Calculations on Ir3RhSi4 in Pm with r2SCAN+SOC yield a DOS near E$_{F}$ (about ±0.4 eV) of 0.341 states/eV per atom.

Calculations on the (001) surface of SrPt2Zn4 in P42/mnm (10.3 Å film) with hybrid DFT (HSE06) (remark: doubtful: it includes the strain energy of another functional's geometry) yield a surface energy per unit area of 1.12 J m-2.

Calculations on a neutral Zr vacancy in a sheet of ZrS2Br2 (30-atom cell, from the pure elements) with DFT-PBEsol yield a formation enthalpy of 7.52 eV.

Calculations on tetragonal Co$_{4}$ZnGa$_{3}$ in P4/mmm, #123 with DFT-PBEsol yield a DOS near E$_{F}$ (about ±0.2 eV) of 0.389 states/eV per atom, a shear modulus (VRH average) of 96.78 GPa, an isotropic Young's modulus in the Voigt–Reuss–Hill (VRH) scheme of 249.6 GPa, a second-order elastic constant C$_{11}$ of 280.8 GPa, a second-order elastic constant C$_{12}$ of 158.4 GPa and a second-order elastic constant C$_{13}$ of 154.3 GPa.

Calculations on the (010) monoclinic Ga$_{3}$P$_{2}$As surface in Cc, #9 (17.5 Å thick film) with hybrid DFT (HSE06) yield a theoretical band gap of 1.66 eV.

With DFT-PBEsol, we obtain for the (001) triclinic TiNb$_{2}$Mo$_{6}$ surface in P$\bar{1}$, #2 (15.1 Å thick film) a work function of 4.10 eV.

With hybrid DFT (HSE06), we obtain for orthorhombic Ta$_{4}$NbW$_{5}$ in Cmmm, #65 a theoretical band gap of 0.00 eV.

With DFT-PBEsol, we obtain for the (001) orthorhombic Ru$_{6}$Al$_{5}$P surface in Immm, #71 (12.5 Å thick film) a surface energy per unit area of 2.51 J m-2.

With DFT-PBEsol, we obtain for Co4Pt5Ni in P4/mmm a heat of formation of -0.08 eV per atom.

With DFT-PBEsol, we obtain for the $\mathrm{Pb_{Al}}$ defect (site 2 of 2) in monoclinic Ga$_{3}$Al$_{2}$P$_{2}$As$_{3}$ in Cm, #8 (substitution level 1/6) a substitution energy E$_{sub}$ of 2.24 eV.

With mTASK, we obtain for Sn substituting for N in AgNCO in P21/m (1 in 8) a total magnetic moment per cell of 1 μB and a highest spin magnetic moment among all atomic sites of 0.307 μB.

Calculations on trigonal CoPt$_{2}$O$_{6}$ in P$\bar{3}$1m, #162 with PET-OMat-S (machine-learned potential) yield a cell volume per atom of 11.1 Å³ per atom.